Calculated properties

BaPt4Si4, (100) film, about 13 Å thick (on the ordered crystal's own axes) by HISS+SOC -> calculated bandgap energy 0.00 eV
Zn4CdSe4Te(010) surface in Imm2, No. 44, d_slab = 6.2 Å by HSE -> calculated bandgap energy 1.92 eV
BiSc2Se(11-20) surface in R3m, No. 160, d_slab = 7.8 Å by r²SCAN (remark: doubtful: the gap is so narrow that the bands may be crossed or inverted) -> calculated direct band gap 0.185 eV
Al2CoY, (001)-oriented film, ≈14-Å-thick layer by GGA-PBEsol -> unit cell dimension a 3.999 Å, length of lattice vector b 9.852 Å, mean nearest-neighbour distance 2.486 Å, distance between the outermost atomic planes 12.94 Å
PdMoTiHf in P4mm, No. 99 by PET-OMAD-S (machine-learned potential) -> volume 16.5 Å^3/atom
Cu3Pt3Ti2 in R32, No. 155, point defect Zn_Pt, on 1 of 12 sublattice sites by r²SCAN -> N(E) within ~0.4 eV of E_F 0.317 states/eV per atom
GaIrRuCr in F-43m, No. 216 by PET-OMat-S (machine-learned potential) (remark: not the ground state) -> formation energy -0.26 eV atom⁻¹
Rb3CoH6 in Fm-3m, (110) surface, 11.9 Å film by HISS+SOC -> VBM depth below vacuum 4.88 eV
ZnPtHfMg(110) surface in F-43m, No. 216, d_slab = 9.1 Å by r²SCAN -> WF 4.16 eV
ordered Ga0.25Al0.75N in Cc, No. 9, neutral point defect V_N (site 4 of 4), vs. pure elements, 32 atoms/cell by GGA-PBEsol -> energy of formation 4.88 eV
Mg3La2Co2 in C2/m, (100) surface, 9.9 Å film by GGA-PBEsol -> surface formation energy 0.74 J/m2
FeZn in P4/mmm, (110) surface, 10.7 Å film by GGA-PBEsol (remark: doubtful) -> spin polarisation of the electronic states near the Fermi level -17.55 %
Ca2Pd2Ag in Immm, (100) surface, 4.5 Å film by r²SCAN (remark: doubtful) -> N(E) within ~0.2 eV of E_F 0.409 states/eV per atom
ZnAgPd2 in Fm-3m, No. 225, neutral point defect Pd_Ag, vs. pure elements, 32 atoms/cell by vdW-DF2 -> energy of formation -0.15 eV
FeCaBaN2 in C2/m, No. 12 by PET-OMat-S (machine-learned potential) (remark: not the ground state) -> K_0 51 GPa
SnSi7C8 in Fmm2, P substituting for C (site 2 of 4), 12.5% P by SG4 -> calculated largest energy gap near the Fermi level 0.738 eV, calculated E_LUMO − E_HOMO 0.000 eV
MgPt3 in Pm-3m, (111) surface, 6.8 Å film by SCAN+rVV10 -> WF 5.13 eV
B8 AlP(11-20) surface, d_slab = 7.2 Å by WC -> calculated bandgap energy 0.00 eV [measured: bulk AlP (sphalerite, F-43m): band gap 2.5 eV (298 K)]
WMoTi4P4 in P4/m, No. 83 by MS2 (remark: doubtful: it includes the strain energy of another functional's geometry) -> ΔE_mix vs. P4/mbm Ti2WP2 and P4/mbm Ti2MoP2 -0.635 meV atom⁻¹
ordered PtS1.25Te0.75 in Pm, No. 6, neutral point defect S_i, vs. pure elements, 24 atoms/cell by r²SCAN-L (remark: doubtful: it includes the strain energy of another functional's geometry) -> energy of formation 1.44 eV
PtZr2Si2Ge(100) surface in Pmn21, No. 31, d_slab = 8.1 Å by HSEsol (remark: doubtful: it includes the strain energy of another functional's geometry) -> surface formation energy 1.81 J/m2
ullmannite-type IrSbS, point defect Br_S, on 1 of 8 sublattice sites by r²SCAN -> energy of substitution 2.17 eV
Zr3HfS4Se4 in P1, No. 1, point defect P_S (site 2 of 4), on 1 of 8 sublattice sites by r²SCAN+D3(BJ) -> calculated largest energy gap near the Fermi level 0.425 eV, calculated E_LUMO − E_HOMO 0.000 eV
Ir3InAl2 in P4/mmm by HSE (remark: doubtful: it includes the strain energy of another functional's geometry) -> formation energy -0.85 eV atom⁻¹